First-principles data

We ran r2SCAN+rVV10 on monoclinic C15H18O5 [P2_1] and found that its average Bader charge of C is 0.27 e, its average Bader charge of H is 0.11 e and its average Bader charge of O is -1.19 e.
When hexagonal Pt5Ba [P6/mmm] is calculated with DFT-r2SCAN, the average Bader charge of Ba is 1.36 e and the average Bader charge of Pt is -0.27 e.
When orthorhombic Zn3Ca2 [Immm] is calculated with DFT-r2SCAN, the average Bader charge of Ca is 1.31 e and the average Bader charge of Zn is -0.87 e.
When orthorhombic Ir5RhTa6 [Immm] is calculated with DFT-r2SCAN, the average Bader charge of Ta is 1.27 e, the average Bader charge of Rh is -0.92 e and the average Bader charge of Ir is -1.34 e.
We ran DFT-r2SCAN on orthorhombic In6Pd6La [Immm] and found that its average Bader charge of La is 1.45 e, its average Bader charge of Pd is -0.57 e and its average Bader charge of In is 0.33 e.
When tetragonal Pt4PdNb5 [P4/mmm] is calculated with DFT-r2SCAN, the average Bader charge of Nb is 1.09 e, the average Bader charge of Pd is -0.93 e and the average Bader charge of Pt is -1.13 e.
We ran DFT-r2SCAN on Gd2S3-type Y2O3 [Pnma] and found that its average Bader charge of Y is 2.18 e and its average Bader charge of O is -1.45 e.
We ran r2SCAN+rVV10 on triclinic PaAgLi2Cl8 [P-1] and found that its average Bader charge of Li is 0.90 e, its average Bader charge of Ag is 0.61 e, its average Bader charge of Pa is 2.67 e and its average Bader charge of Cl is -0.64 e.
When trigonal SnMnTeO6 [P321] is calculated with r2SCAN+U, the average Bader charge of Mn is 1.62 e, the average Bader charge of Sn is 2.60 e, the average Bader charge of Te is 3.44 e and the average Bader charge of O is -1.28 e.
We ran DFT-r2SCAN on huntite-type neodymium aluminum borate and found that its average Bader charge of Nd is 2.28 e, its average Bader charge of Al is 2.61 e, its average Bader charge of B is 2.43 e and its average Bader charge of O is -1.65 e.
When trigonal MnHfSb2 [P-3m1] is calculated with DFT-r2SCAN, the average Bader charge of Hf is 1.51 e, the average Bader charge of Mn is 0.72 e and the average Bader charge of Sb is -1.12 e.
When monoclinic U2CeK3Te6 [C2/m] is calculated with r2SCAN+rVV10, the average Bader charge of K is 0.79 e, the average Bader charge of Ce is 1.70 e, the average Bader charge of U is 1.73 e and the average Bader charge of Te is -1.26 e.
When Y2Ir2Zn15 [R-3m] is calculated with DFT-r2SCAN, the average Bader charge of Y is 1.69 e, the average Bader charge of Ir is -1.10 e and the average Bader charge of Zn is -0.08 e.
We ran DFT-r2SCAN on tetragonal AuHf2Sb3 [P-4m2] and found that its average Bader charge of Hf is 1.57 e, its average Bader charge of Au is -0.89 e and its average Bader charge of Sb is -0.75 e.
We ran DFT-r2SCAN on cubic AlNi4Sc [F-43m] and found that its average Bader charge of Sc is 1.55 e, its average Bader charge of Ni is -0.65 e and its average Bader charge of Al is 1.05 e.
When monoclinic ScCoAc2O6 [C2/m] is calculated with r2SCAN+U, the average Bader charge of Co is 1.52 e, the average Bader charge of Sc is 2.03 e, the average Bader charge of Ac is 2.27 e and the average Bader charge of O is -1.35 e.